Compound	System	Functional	Remark	Quadrupole coupling C_Q of ¹⁷O [MHz]
amorphous InGaZnO4	O atom (bonded to 2 In and 1 Ga; 3.59 Å from the defect) at an O vacancy (charge +2; the missing O was bonded to 2 In and 2 Zn; nearest metals Zn at 2.2 Å, In at 2.3 Å, In at 2.4 Å, Zn at 2.5 Å and Zn at 3.4 Å)	LAK on r2SCAN geometries	such values missed their lab check; a learned potential made the glass	4.06